Computed values

At the rev-vdW-DF2 level, cyclo[C(CHCH)CHCHCHCH] adsorbed on Ru(10-11) shows a d_min(C–Ru), adsorbate C to surface Ru of 2.05 angstrom and a d_max(C-C) within the adsorbate of 1.48 angstrom.